Simulation summary

formula; space group; case; functional; remark; result
monoclinic HfO2; P2_1/c; substitutional Te impurity at the O site (Te_O), on the O site with 3 Hf neighbours at a mean 2.08 Å, net spin 0 μB at charge 0 and 1 μB at charge -1; DD-r2SCAN; -; "configuration coordinate displacement ΔQ for the 0/-1 transition 2.82 amu^½ Å; peak atomic displacement for the 0/-1 charge-state pair 0.19 Å"
diamond cubic Si; Fd-3m; Ti interstitial defect (Ti_i), net spin 3 μB at charge +1 and 2 μB at charge 0; HSE06; this level is far from its measurements; "configuration coordinate displacement ΔQ for the +1/0 transition 0.68 amu^½ Å; peak atomic displacement for the +1/0 charge-state pair 0.04 Å"
quartz (SiO2); P3_221; Si vacancy (V_Si), net spin 0 μB at charge 0 and 1 μB at charge -1, in a metastable form at charge -1; DD-r2SCAN; one charge is never the lowest (negative U); "configuration coordinate displacement ΔQ for the 0/-1 transition 8.27 amu^½ Å; peak atomic displacement for the 0/-1 charge-state pair 1.34 Å"
hexagonal GaN; -; Ga self-interstitial (Ga_i), net spin 1 μB at charge +2 and 0 μB at charge +1; r2SCAN; -; "configuration coordinate displacement ΔQ for the +2/+1 transition 6.51 amu^½ Å; peak atomic displacement for the +2/+1 charge-state pair 0.68 Å"
m-ZrO2; -; O vacancy (V_O), on the O site with 3 Zr neighbours at a mean 2.09 Å, net spin 0 μB at charge +2 and 1 μB at charge +1; HISS; -; "configuration coordinate displacement ΔQ for the +2/+1 transition 2.63 amu^½ Å; peak atomic displacement for the +2/+1 charge-state pair 0.21 Å"
4H-SiC; -; vacancy–As defect pair (V_C–As_Si), on the hexagonal site of C and the hexagonal site of Si, net spin 1 μB at charge +2 and 0 μB at charge +1; DD-r2SCAN; -; "configuration coordinate displacement ΔQ for the +2/+1 transition 1.42 amu^½ Å; peak atomic displacement for the +2/+1 charge-state pair 0.13 Å"
β-Si3N4; -; substitutional Mg impurity at the Si site (Mg_Si), net spin 2 μB at charge 0 and 1 μB at charge -1; DD-r2SCAN; -; "configuration coordinate displacement ΔQ for the 0/-1 transition 1.12 amu^½ Å; peak atomic displacement for the 0/-1 charge-state pair 0.10 Å"